Calculated properties

* amorphous SiO2 with 4.1 OH per nm², band of the Si-O stretch of O bonded to Hf and Si (mixed with the Si-O stretch of OH bonded to Si; motion of the slab's own bonds; one mode per cell) at the reacting site before the step O-H* + O-Hf(C5H5)(NMe2)2* → (O)2Hf(C5H5)(NMe2)* + HNMe2 (earlier: HfCp(NMe2)3 binds at O-H and loses NMe2 as HNMe2), 1.5 nm² cell: DFT (PBEsol) (remark: one small patch, and a learned potential made the glass) d_avg of the bonds involved in the stretching mode 1.626 Å
* clean (2 × 1) Si(001) surface, band of the Ge-H stretch of GeH bonded to three Si (one mode per cell) at the reacting site after the step PH3(g) → PH2* + H* (at the two atoms of one dimer (bare Si and bare Ge)), in-plane cell area of 2.4 nm²: r²SCAN+rVV10 (remark: the product may have lower forms) d_avg of the bonds involved in the stretching mode 1.537 Å, interatomic force constant along the bond axis, from the Cartesian Hessian 15.3 eV/Å²